{"formula": "interstitial C at the Σ5 (310)[001] symmetric tilt grain boundary in fluorite CoSi2", "case": "number of solute atoms per unit GB area = 1.12 nm⁻²", "xc": "PBEsol + Landauer transport", "remark": "the same calculation in r2SCAN missed its lab check on pure metals' clean boundaries; a lower structure may exist; may not be converged", "specific resistance added to the clean boundary's [fΩ m²]": 0.83, "specific resistance [fΩ m²]": 3.05, "mean electron reflection probability [%]": 71.2, "Landauer conductance per area [×10¹⁵ S/m²]": 0.2331}
{"formula": "C at the (11-23)[1-100] symmetric tilt grain boundary in hcp Ru", "case": "interstitial, 3.63 solute atoms per nm²", "xc": "r2SCAN + Landauer transport", "remark": "this method missed its lab check on pure metals' clean boundaries; may not be converged", "specific resistance added to the clean boundary's [fΩ m²]": -0.040, "specific resistance [fΩ m²]": 0.609, "mean electron reflection probability [%]": 51.5, "Landauer conductance per area [×10¹⁵ S/m²]": 0.8448}
{"formula": "Al at the Σ9 (221)[1-10] symmetric tilt grain boundary in fcc Rh", "case": "substituting for Rh, 1.15 solute atoms per nm²", "xc": "PBEsol + Landauer transport", "remark": "the same calculation in r2SCAN missed its lab check on pure metals' clean boundaries; may not be converged", "specific resistance added to the clean boundary's [fΩ m²]": 0.060, "specific resistance [fΩ m²]": 0.467, "mean electron reflection probability [%]": 51.2, "Landauer conductance per area [×10¹⁵ S/m²]": 1.096}
{"formula": "Σ3 (112)[1-10] symmetric tilt grain boundary of CsCl-structured RuAl with substitutional Cu on Al sites", "case": "number of solute atoms per unit GB area = 1.15 nm⁻²", "xc": "PBEsol + Landauer transport", "remark": "the same calculation in r2SCAN missed its lab check on pure metals' clean boundaries; a lower, rearranged form isn't counted; may not be converged", "specific resistance added to the clean boundary's [fΩ m²]": 0.063, "specific resistance [fΩ m²]": 0.685, "mean electron reflection probability [%]": 48.3, "Landauer conductance per area [×10¹⁵ S/m²]": 0.7051}
{"formula": "F at the Σ5 (210)[001] symmetric tilt grain boundary in fcc Ir", "case": "substituted for Ir, areal solute concentration 6.05 atoms/nm²", "xc": "r2SCAN + Landauer transport", "remark": "this method missed its lab check on pure metals' clean boundaries; the solute changed the boundary's structure; may not be converged", "specific resistance added to the clean boundary's [fΩ m²]": 0.336, "specific resistance [fΩ m²]": 0.793, "mean electron reflection probability [%]": 61.9, "Landauer conductance per area [×10¹⁵ S/m²]": 0.7806}
{"formula": "F at the Σ11 (113)[1-10] symmetric tilt grain boundary in bcc Mo", "case": "interstitial, 3.04 solute atoms per nm²", "xc": "LAK + Landauer transport", "remark": "the same calculation in r2SCAN missed its lab check on pure metals' clean boundaries; the solute changed the boundary's structure; may not be converged", "specific resistance added to the clean boundary's [fΩ m²]": 0.205, "specific resistance [fΩ m²]": 1.12, "mean electron reflection probability [%]": 56.7, "Landauer conductance per area [×10¹⁵ S/m²]": 0.5087}
{"formula": "asymmetric 52.2° Σ75 (3 -4 0)/(2 -11 10) grain boundary of CsCl-type NiAl with interstitial carbon", "case": "number 14 of 108 candidate sites, most stable first, ranked by a machine-learned force field, solute areal density 0.81 nm⁻²", "xc": "r2SCAN + Landauer transport", "remark": "this method missed its lab check on pure metals' clean boundaries; may depend on the cell's size; may not be converged", "specific resistance added to the clean boundary's [fΩ m²]": 0.043, "specific resistance [fΩ m²]": 0.766, "mean electron reflection probability (incident from the (3 -4 0) grain) [%]": 43.8, "mean electron reflection probability (incident from the (2 -11 10) grain) [%]": 44.3, "Landauer conductance per area [×10¹⁵ S/m²]": 0.5761}
{"formula": "C solute at the bcc W Σ7 (321)[-111] STGB", "case": "at interstitial sites, 2.66 atoms nm⁻² of solute", "xc": "PBEsol + Landauer transport", "remark": "the same calculation in r2SCAN missed its lab check on pure metals' clean boundaries; may not be converged", "specific resistance added to the clean boundary's [fΩ m²]": 0.18, "specific resistance [fΩ m²]": 1.28, "mean electron reflection probability [%]": 54.0, "Landauer conductance per area [×10¹⁵ S/m²]": 0.4204}
{"formula": "Cl impurity in a Σ5(001) twist boundary of FCC Cu", "case": "substituted for Cu, areal solute concentration 1.56 atoms/nm²", "xc": "r2SCAN + Landauer transport", "remark": "this method missed its lab check on pure metals' clean boundaries; may not be converged", "specific resistance added to the clean boundary's [fΩ m²]": 0.167, "specific resistance [fΩ m²]": 0.325, "mean electron reflection probability [%]": 26.5, "Landauer conductance per area [×10¹⁵ S/m²]": 0.8140}
{"formula": "interstitial oxygen in the asymmetric (-5 -3 4)/(-3 2 1) boundary with 31° misorientation in θ-phase CuAl2", "case": "number 80 of 88 candidate sites, most stable first, ranked by a machine-learned force field, solute areal density 0.91 nm⁻²", "xc": "PBEsol + Landauer transport", "remark": "the same calculation in r2SCAN missed its lab check on pure metals' clean boundaries", "specific resistance added to the clean boundary's [fΩ m²]": 0.068, "specific resistance [fΩ m²]": 1.00, "mean electron reflection probability (incident from the (-5 -3 4) grain) [%]": 50.3, "mean electron reflection probability (incident from the (-3 2 1) grain) [%]": 48.7, "Landauer conductance per area [×10¹⁵ S/m²]": 0.4948}